Relaxed structures from a DFT study of Zn on Ga's site at the P core of the 30° Shockley partial in GaP (F-43m)

They can include metastable forms and reference structures, such as a clean host or a free molecule. Learned potentials proposed many of the starting structures, and made any amorphous part.

The defect in the dipole's cell (Ga287P288Zn, charge -3), relaxed in r2SCAN:
576
Lattice="20.6184 -18.908 0.9328 19.5518 18.908 -0.8187 0 0 15.4207" pbc="T T T"
P 12.013 9.04 -0.345
Ga 27.626 9.841 -0.271
P 16.529 5.888 -0.179
Ga 25.44 6.679 -0.195
P 18.738 9.031 -0.155
P 25.414 9.033 -0.197
Ga 14.255 9.818 -0.225
P 14.282 12.187 -0.197
Ga 23.284 3.533 -0.094
P 23.224 5.89 -0.145
Ga 18.756 6.669 -0.145
Ga 20.966 9.817 -0.147
P 20.97 12.175 -0.11
Ga 16.524 12.967 -0.123
Ga 23.195 12.966 -0.134
P 23.215 15.321 -0.054
Ga 14.59 0.363 0.041
P 16.582 15.329 -0.038
Ga 18.824 16.131 -0.009
P 12.451 -0.463 0.096
Ga 25.824 -2.747 0.229
Ga 12.501 -2.794 0.272
P 28.167 -6.67 0.39
Ga 10.324 -6.048 0.441
P 30.424 -3.447 0.389
Ga 30.407 -5.836 0.481
P 10.353 -3.745 0.454
P 8.075 -6.733 0.58
Ga 5.878 -2.781 0.717
Ga 32.692 -2.701 0.828
P 5.907 -0.419 0.929
Ga 3.765 0.409 0.969
P 39.605 -0.408 1.067
Ga 37.416 0.397 1.122
P 32.865 -0.353 1.23
P 4.061 2.764 1.179
Ga 6.352 3.505 1.268
P 6.391 5.883 1.343
Ga 33.164 3.606 1.444
P 33.201 5.953 1.479
Ga 8.645 6.651 1.505
P 10.984 2.671 1.617
P 30.951 2.889 1.61
Ga 28.759 6.734 1.612
P 28.747 9.073 1.633
Ga 10.892 9.854 1.558
P 9.215 -0.624 1.667
Ga 13.204 3.504 1.719
P 13.158 5.879 1.653
P 26.559 5.903 1.725
Ga 15.392 6.667 1.733
P 15.383 9.035 1.716
Ga 24.304 9.821 1.74
P 17.727 2.745 1.829
P 24.404 2.748 1.839
Ga 19.943 3.53 1.843
Ga 26.612 3.543 1.777
P 19.886 5.889 1.789
Ga 22.107 6.675 1.783
P 22.082 9.032 1.776
Ga 17.617 9.817 1.77
P 17.633 12.179 1.806
P 24.302 12.173 1.775
Ga 19.865 12.968 1.827
P 28.884 -0.389 1.882
Ga 24.531 0.389 1.936
P 19.907 15.328 1.909
Ga 22.136 16.132 1.896
P 15.7 -0.408 1.992
P 22.323 -0.404 1.972
Ga 11.332 0.328 1.968
Ga 17.884 0.387 1.972
P 18.003 -16.142 2.126
Ga 20.232 -15.346 2.1
P 20.235 -3.545 2.104
Ga 15.787 -2.764 2.116
Ga 22.455 -2.762 2.108
P 20.296 -12.983 2.171
Ga 15.866 -12.181 2.223
Ga 22.533 -12.201 2.187
P 15.869 -9.827 2.244
P 22.551 -9.836 2.208
Ga 18.09 -9.044 2.203
P 18.069 -6.687 2.184
P 24.779 -6.694 2.224
Ga 13.628 -5.932 2.248
Ga 20.29 -5.903 2.171
P 13.599 -3.586 2.196
P 26.971 -3.536 2.199
Ga 29.202 -2.709 2.239
Ga 30.937 0.631 2.243
Ga 24.79 -9.06 2.258
Ga 27.014 -5.899 2.291
Ga 9.218 -2.903 2.331
P 29.278 -9.868 2.395
Ga 11.433 -9.096 2.354
P 11.431 -6.768 2.362
P 31.531 -6.668 2.443
Ga 6.97 -5.942 2.527
P 6.981 -3.601 2.594
Ga 33.783 -5.913 2.653
P 33.834 -3.549 2.738
Ga 36.1 -2.778 2.833
Ga 7.247 0.309 2.801
P 2.67 -0.408 2.869
Ga 0.497 0.402 2.921
P 36.326 -0.419 3.037
Ga 34.138 0.363 3.132
P 7.517 2.672 3.183
P 34.244 2.754 3.33
Ga 32.098 6.729 3.429
Ga 9.801 3.418 3.489
Ga 29.885 3.702 3.55
P 9.777 5.824 3.457
P 29.858 6.024 3.542
P 12.014 9.04 3.51
Ga 12.011 6.653 3.556
Ga 14.255 9.823 3.632
Ga 27.635 9.845 3.58
P 14.364 2.736 3.689
P 27.726 2.761 3.698
Ga 16.585 3.526 3.738
P 16.531 5.89 3.676
P 23.229 5.893 3.709
Ga 18.759 6.672 3.71
Ga 25.446 6.688 3.658
P 18.742 9.033 3.699
P 25.419 9.042 3.657
Ga 20.969 9.821 3.707
P 14.276 12.194 3.661
P 20.979 12.18 3.742
Ga 16.52 12.969 3.737
Ga 23.205 12.976 3.717
Ga 27.799 0.378 3.826
P 21.073 2.745 3.783
Ga 23.284 3.533 3.761
P 16.572 15.331 3.829
P 23.244 15.33 3.787
P 19.004 -0.401 3.911
P 25.605 -0.403 3.903
Ga 14.542 0.376 3.883
Ga 21.205 0.386 3.892
Ga 18.814 16.13 3.854
P 21.326 -16.139 4.022
Ga 23.578 -15.35 4.044
Ga 19.11 -2.759 4.023
P 12.359 -0.426 3.957
Ga 16.901 -15.348 4.072
P 16.962 -12.984 4.136
P 23.643 -12.985 4.117
Ga 19.187 -12.197 4.107
P 19.201 -9.834 4.13
Ga 21.43 -9.052 4.132
P 21.413 -6.69 4.109
Ga 16.952 -5.903 4.113
Ga 23.643 -5.911 4.136
P 23.588 -3.55 4.06
P 16.903 -3.548 4.052
Ga 12.462 -2.783 4.1
Ga 25.815 -2.754 4.092
Ga 25.898 -12.225 4.194
P 25.92 -9.847 4.199
Ga 14.76 -9.047 4.185
P 14.741 -6.698 4.174
P 28.17 -6.67 4.244
P 30.437 -3.445 4.24
P 12.546 -9.84 4.272
Ga 28.162 -9.054 4.298
Ga 10.307 -5.958 4.277
Ga 30.411 -5.836 4.334
P 10.286 -3.627 4.274
P 8.079 -6.721 4.431
Ga 5.916 -2.756 4.559
Ga 32.727 -2.734 4.672
P 6.032 -0.404 4.72
Ga 31.004 0.627 4.724
Ga 3.854 0.386 4.769
P 39.565 -0.408 4.951
Ga 37.372 0.396 5.013
P 4.083 2.751 5.021
P 33.051 -0.412 5.079
Ga 6.378 3.468 5.113
P 6.402 5.861 5.187
Ga 33.184 3.612 5.281
P 33.209 5.958 5.337
P 30.986 2.873 5.428
Ga 8.652 6.639 5.354
Ga 10.893 9.853 5.412
P 9.076 -0.557 5.508
P 10.98 2.678 5.491
P 13.16 5.882 5.511
Ga 28.755 6.75 5.493
P 28.745 9.09 5.5
Ga 13.198 3.507 5.585
Ga 26.604 3.551 5.613
P 19.887 5.89 5.645
P 26.556 5.911 5.581
Ga 15.393 6.669 5.589
Ga 22.108 6.676 5.637
P 15.386 9.036 5.569
P 22.084 9.034 5.63
Ga 17.621 9.817 5.624
Ga 24.305 9.826 5.595
P 24.304 12.178 5.628
P 29.061 -0.339 5.728
P 17.726 2.747 5.688
P 24.398 2.75 5.695
Ga 19.944 3.529 5.701
P 17.641 12.179 5.658
Ga 19.874 12.971 5.679
Ga 22.159 16.136 5.738
P 15.663 -0.401 5.834
P 22.304 -0.405 5.842
Ga 17.862 0.388 5.817
Ga 24.502 0.39 5.816
P 19.925 15.33 5.757
Ga 11.167 0.316 5.858
P 17.993 -16.142 5.986
Ga 20.225 -15.347 5.959
P 20.294 -12.983 6.028
Ga 22.531 -12.198 6.043
P 18.068 -6.686 6.045
Ga 20.288 -5.904 6.03
P 13.568 -3.555 6.04
P 20.231 -3.546 5.966
Ga 15.767 -2.758 5.966
Ga 22.451 -2.763 5.968
Ga 15.871 -12.177 6.079
P 15.872 -9.825 6.105
P 22.553 -9.833 6.063
Ga 24.793 -9.055 6.111
Ga 18.091 -9.042 6.062
P 24.787 -6.687 6.077
Ga 13.613 -5.906 6.098
Ga 27.024 -5.887 6.144
P 26.994 -3.518 6.051
Ga 29.231 -2.677 6.088
P 29.281 -9.876 6.246
Ga 11.422 -9.058 6.206
P 11.408 -6.719 6.203
Ga 9.178 -2.757 6.206
P 31.528 -6.669 6.3
Ga 6.969 -5.926 6.38
Ga 33.779 -5.912 6.518
P 6.98 -3.591 6.452
P 33.823 -3.546 6.617
Ga 36.086 -2.768 6.7
P 2.731 -0.404 6.688
Ga 7.31 0.312 6.733
Ga 0.547 0.399 6.754
P 36.259 -0.403 6.936
Ga 34.053 0.421 7.053
P 7.51 2.69 7.063
P 34.233 2.786 7.196
P 9.778 5.834 7.316
Ga 32.09 6.736 7.282
Ga 9.789 3.43 7.356
Ga 29.891 3.6 7.384
P 29.874 5.957 7.388
Ga 12.011 6.658 7.413
P 12.017 9.044 7.365
Ga 27.628 9.865 7.436
P 14.359 2.739 7.549
P 27.708 2.777 7.543
P 16.531 5.892 7.533
Ga 25.442 6.688 7.515
P 25.418 9.044 7.513
Ga 14.259 9.821 7.486
P 14.286 12.19 7.514
Ga 27.876 0.424 7.62
P 21.07 2.744 7.642
Ga 16.579 3.528 7.596
Ga 23.283 3.536 7.618
P 23.225 5.894 7.566
Ga 18.759 6.673 7.566
P 18.742 9.035 7.555
Ga 20.97 9.823 7.562
P 20.98 12.182 7.598
Ga 16.529 12.969 7.588
Ga 23.207 12.979 7.571
P 23.244 15.335 7.646
P 25.665 -0.391 7.73
Ga 14.518 0.377 7.742
P 16.591 15.33 7.674
Ga 18.836 16.131 7.703
P 12.335 -0.41 7.805
P 18.971 -0.4 7.768
Ga 21.178 0.385 7.752
P 21.34 -16.141 7.869
Ga 23.592 -15.355 7.884
Ga 16.903 -15.345 7.933
P 16.882 -3.542 7.907
P 23.598 -3.545 7.912
Ga 19.094 -2.757 7.878
Ga 25.825 -2.746 7.94
P 16.964 -12.982 7.994
P 23.649 -12.988 7.965
Ga 19.189 -12.196 7.964
Ga 25.904 -12.229 8.034
P 19.205 -9.834 7.985
P 25.921 -9.85 8.047
Ga 21.434 -9.05 7.987
Ga 14.749 -9.039 8.038
P 14.724 -6.687 8.026
P 21.418 -6.689 7.963
Ga 16.939 -5.898 7.969
Ga 23.649 -5.907 7.988
Ga 12.438 -2.76 7.964
P 12.53 -9.821 8.127
Ga 28.163 -9.055 8.147
P 28.168 -6.672 8.098
Ga 10.296 -5.92 8.136
P 10.26 -3.593 8.129
P 30.424 -3.448 8.099
Ga 30.407 -5.837 8.19
P 8.075 -6.707 8.286
Ga 5.917 -2.755 8.417
Ga 32.692 -2.702 8.539
P 6.026 -0.397 8.601
Ga 3.853 0.393 8.627
P 39.625 -0.409 8.792
Ga 37.431 0.395 8.841
P 32.863 -0.355 8.943
P 4.079 2.76 8.876
Ga 6.364 3.507 8.963
P 6.396 5.888 9.042
Ga 33.164 3.606 9.154
P 33.202 5.954 9.188
Ga 8.65 6.656 9.207
P 30.951 2.89 9.32
Ga 28.76 6.747 9.321
P 28.744 9.09 9.342
Ga 10.895 9.857 9.267
P 10.972 2.682 9.351
Ga 13.187 3.509 9.445
P 13.158 5.885 9.367
P 26.561 5.91 9.434
Ga 15.391 6.67 9.447
P 15.386 9.038 9.427
P 9.087 -0.538 9.499
P 17.717 2.745 9.546
P 24.405 2.751 9.549
Ga 26.613 3.548 9.487
P 19.883 5.888 9.501
Ga 22.105 6.675 9.494
P 22.082 9.033 9.486
Ga 17.621 9.82 9.48
Ga 24.303 9.825 9.45
P 17.641 12.184 9.516
P 24.301 12.177 9.484
Ga 19.875 12.974 9.536
P 28.885 -0.39 9.592
Ga 24.532 0.391 9.646
Ga 19.937 3.527 9.557
P 19.929 15.335 9.619
Ga 22.166 16.138 9.599
P 15.627 -0.396 9.707
P 22.324 -0.404 9.681
Ga 11.188 0.321 9.746
Ga 17.832 0.385 9.68
P 18.01 -16.144 9.837
Ga 20.239 -15.349 9.809
P 20.233 -3.545 9.813
Ga 15.747 -2.751 9.825
Ga 22.454 -2.761 9.818
P 20.301 -12.986 9.881
Ga 15.866 -12.179 9.933
Ga 22.537 -12.204 9.895
P 22.554 -9.839 9.917
Ga 18.091 -9.042 9.913
P 18.068 -6.686 9.893
P 24.781 -6.695 9.932
Ga 20.29 -5.903 9.881
P 13.545 -3.547 9.903
P 26.973 -3.537 9.908
Ga 29.203 -2.709 9.949
P 15.87 -9.825 9.952
Ga 24.793 -9.062 9.962
Ga 13.601 -5.894 9.956
Ga 27.016 -5.9 10
Ga 30.937 0.631 9.952
P 29.281 -9.864 10.1
Ga 11.411 -9.027 10.066
P 11.384 -6.676 10.077
Ga 9.169 -2.75 10.084
P 31.533 -6.666 10.153
Ga 6.966 -5.932 10.236
P 6.979 -3.599 10.307
Ga 33.785 -5.912 10.363
P 33.837 -3.548 10.448
Ga 36.104 -2.779 10.542
P 2.76 -0.401 10.569
Ga 0.56 0.396 10.63
Ga 7.275 0.37 10.559
P 36.329 -0.419 10.749
Ga 34.14 0.362 10.842
P 7.492 2.728 10.91
P 34.248 2.752 11.037
Ga 32.095 6.739 11.128
Ga 9.785 3.449 11.215
P 9.771 5.848 11.165
P 29.858 6.027 11.249
P 12.016 9.046 11.221
Ga 29.885 3.704 11.258
Ga 12.008 6.66 11.27
Ga 14.256 9.826 11.342
Ga 27.636 9.851 11.292
P 14.344 2.732 11.408
P 27.726 2.762 11.406
P 16.525 5.886 11.389
P 23.229 5.893 11.419
Ga 18.754 6.669 11.422
Ga 25.446 6.691 11.368
P 18.741 9.032 11.41
P 25.419 9.045 11.367
Ga 20.969 9.821 11.418
P 14.28 12.197 11.371
Ga 16.523 12.972 11.446
Ga 23.209 12.977 11.429
Ga 27.8 0.378 11.535
P 21.071 2.744 11.493
Ga 16.566 3.52 11.454
Ga 23.283 3.533 11.47
P 20.981 12.182 11.454
P 16.579 15.334 11.538
P 23.251 15.336 11.508
P 18.991 -0.401 11.605
P 25.606 -0.404 11.611
Ga 14.45 0.364 11.621
Ga 21.196 0.385 11.593
Ga 18.823 16.132 11.559
P 21.34 -16.141 11.728
Ga 23.59 -15.355 11.74
P 16.891 -3.545 11.75
Ga 19.1 -2.758 11.726
P 12.252 -0.4 11.736
Ga 16.905 -15.35 11.78
P 16.965 -12.985 11.844
P 23.65 -12.988 11.824
Ga 19.19 -12.198 11.815
P 19.204 -9.836 11.837
Ga 21.433 -9.053 11.84
P 21.415 -6.692 11.817
Ga 16.945 -5.899 11.817
Ga 23.645 -5.913 11.844
P 23.59 -3.552 11.768
Ga 25.816 -2.755 11.801
Ga 12.429 -2.729 11.831
Ga 25.9 -12.215 11.892
P 25.92 -9.84 11.904
Ga 14.757 -9.038 11.887
P 14.732 -6.689 11.868
P 30.438 -3.444 11.949
P 12.541 -9.827 11.961
Ga 28.164 -9.052 12.004
P 28.172 -6.668 11.954
Ga 10.27 -5.872 12.028
Ga 30.412 -5.835 12.044
P 8.069 -6.713 12.146
P 10.222 -3.512 12.056
Ga 5.935 -2.782 12.276
Ga 32.728 -2.733 12.381
Ga 31.002 0.629 12.433
P 6.114 -0.419 12.463
Ga 3.911 0.393 12.507
P 39.587 -0.406 12.648
Ga 37.387 0.396 12.715
P 4.083 2.762 12.735
P 33.049 -0.411 12.786
Ga 6.354 3.528 12.817
P 6.395 5.9 12.9
Ga 33.184 3.612 12.984
P 33.209 5.957 13.033
P 30.986 2.874 13.135
Ga 8.651 6.655 13.064
Ga 10.894 9.858 13.123
P 10.922 2.657 13.188
P 13.149 5.87 13.222
Ga 28.755 6.745 13.202
P 28.744 9.084 13.208
Ga 13.142 3.486 13.289
Ga 26.604 3.549 13.322
P 26.556 5.909 13.29
Ga 15.382 6.662 13.3
Ga 22.106 6.672 13.347
P 15.382 9.032 13.28
P 22.079 9.029 13.341
Ga 17.617 9.814 13.334
Ga 24.301 9.815 13.307
P 24.292 12.166 13.345
P 29.06 -0.339 13.438
P 17.725 2.743 13.395
P 24.398 2.748 13.404
Ga 19.941 3.527 13.41
P 19.884 5.887 13.355
P 17.639 12.177 13.369
Ga 19.871 12.97 13.389
P 15.674 -0.406 13.528
P 22.303 -0.407 13.543
Ga 17.865 0.384 13.516
Ga 24.501 0.389 13.522
P 19.921 15.33 13.469
Ga 22.154 16.136 13.453
P 17.999 -16.142 13.695
Ga 20.232 -15.348 13.665
P 20.297 -12.984 13.736
P 18.068 -6.687 13.746
Ga 20.288 -5.904 13.736
P 13.572 -3.565 13.736
P 20.231 -3.547 13.667
Ga 15.768 -2.76 13.671
Ga 22.45 -2.764 13.674
Zn 11.154 0.344 13.714
Ga 15.871 -12.177 13.783
Ga 22.534 -12.2 13.75
P 15.872 -9.825 13.805
P 22.555 -9.834 13.772
Ga 24.795 -9.055 13.821
Ga 18.092 -9.042 13.767
P 24.787 -6.687 13.788
Ga 13.617 -5.911 13.802
P 26.994 -3.519 13.761
Ga 29.231 -2.677 13.798
Ga 11.424 -9.072 13.901
P 11.414 -6.736 13.893
Ga 27.025 -5.887 13.854
P 29.28 -9.864 13.959
P 31.529 -6.665 14.01
Ga 6.958 -5.957 14.098
Ga 9.163 -2.85 14.103
Ga 33.78 -5.91 14.228
P 6.954 -3.623 14.189
P 33.823 -3.545 14.326
Ga 36.085 -2.766 14.406
P 2.739 -0.401 14.402
Ga 0.548 0.4 14.459
Ga 7.076 0.365 14.494
P 36.258 -0.401 14.634
P 9.164 -0.585 14.819
Ga 34.052 0.424 14.757
P 7.458 2.717 14.761
P 34.232 2.789 14.903
Ga 9.77 3.435 15.036
P 9.762 5.838 15.032
Ga 32.095 6.719 14.983
Ga 29.89 3.595 15.094
P 29.874 5.95 15.096
Ga 12.003 6.653 15.121
P 14.358 2.724 15.246
Ga 27.874 0.422 15.33
P 21.072 2.742 15.349
P 27.707 2.775 15.253
Ga 16.574 3.523 15.3
P 25.662 -0.393 15.439
P 18.986 -0.402 15.467
Ga 21.188 0.383 15.457
P 21.337 -16.14 15.582
Ga 23.586 -15.352 15.599
Ga 16.903 -15.343 15.64
P 16.895 -3.55 15.607
P 23.596 -3.545 15.621
Ga 19.103 -2.759 15.584
P 16.962 -12.98 15.701
P 23.647 -12.986 15.678
Ga 19.188 -12.195 15.671
P 19.204 -9.833 15.693
Ga 14.754 -9.05 15.742
Ga 21.433 -9.05 15.696
P 14.734 -6.699 15.726
P 21.417 -6.688 15.672
Ga 16.947 -5.904 15.674
Ga 23.648 -5.908 15.699
Ga 25.899 -12.22 15.754
P 12.538 -9.844 15.819
P 25.919 -9.844 15.764
Ga 28.162 -9.053 15.862
